| compound | space group | case | functional | remark | result |
|---|---|---|---|---|---|
| Ba2CaTeO6 | Fm-3m | Ca on Ba's site | r2SCAN with HSE06 band edges | - | trap depth E_c − E_t (0/2−) 0.69 eV |
| Mg2Au2Al3 | C2/m, No. 12 | - | r²SCAN | - | absolute value of the nuclear quadrupole coupling constant of gold 141 MHz; highest-frequency Au NQR line 70.8 MHz |
| Pt2AgAu | C2/m, No. 12 | - | r²SCAN | - | EFG V_zz (Pt) -6.41 ×10²¹ V/m²; EFG asymmetry parameter η at the Pt site 0.10; EFG V_zz (Au) 7.22 ×10²¹ V/m²; EFG asymmetry parameter η at the Au site 0.51 |
| ZnS2O7 | P-1 | at 300 K | r²SCAN | - | intragrain lattice thermal conductivity along a for a grain size of 100 nm 2.0 W/mK; phonon thermal conductivity in the b direction inside one 100 nm grain 1.8 W/mK; κ_L along c in a single 100 nm grain 1.4 W/mK |
| HgIn4As4Se | R3m | - | r2SCAN+rVV10 | - | EFG V_zz (Hg) -19.4 ×10²¹ V/m²; EFG asymmetry parameter η at the Hg site 0.00; absolute value of the nuclear quadrupole coupling constant of mercury 182 MHz; highest-frequency Hg NQR line 90.9 MHz |
| ScNi2Ga/InGaP2(110) contact | - | - | r2SCAN with HSE06 band edges | this method failed its lab check | Φ_Bn 0.65 eV; Φ_Bp 1.08 eV |
| NiPt5Cu6 | Immm, No. 71 | - | r2SCAN+SOC | - | MAE density 0.65 MJ/m³; MAE 0.64 meV per magnetic atom |
| HgC10N2H8Br2 | Cmmm, No. 65 | - | r2SCAN+rVV10 | - | EFG asymmetry parameter η at the N site 0.26; EFG V_zz (Hg) -27.6 ×10²¹ V/m²; EFG asymmetry parameter η at the Hg site 0.26 |